Within PBE, Eu2AsBr in R-3m is found to have a density of 6.23 g/cm³, an energy above competing phases of -23 meV/atom, a cohesive energy of 3.63 eV/atom and a states at Fermi level of 0.47 per eV per atom. Within r²SCAN+rVV10, Ba4NI3Cl2 in P1 is found to have a volume of 38.2 Å³ per atom. Hf2IrGe in Amm2 was studied in r2SCAN, where its net magnetic moment equals 0.00 μB per atom. Within r²SCAN+D4, C2N2Cl4 in P-1 is found to have a net magnetic moment of 0.00 μB per atom. OsSb2Te in C2 was studied in HSE06, where its theoretical band gap equals 0.37 eV. Within r2SCAN, Mn2Fe2GeP in P-6 is found to have a formation energy of -0.34 eV per atom. CuCrZrSe4 in P4122 was studied in r²SCAN+rVV10, where its formation energy equals -1.02 eV per atom. Within r2SCAN, Cs3SbO4 in I-43m is found to have a formation energy of -1.61 eV per atom.